| Formula | Case | Theory | Remark | Largest change in C-C bond length on adsorption [Å] |
|---|---|---|---|---|
| CpZr(NMe2)3/W(110) (clean surface) | undissociated, 0.88 molecules/nm² | r²SCAN+rVV10 | partly dissociated, with a bond stretched by over 18% | 0.130 |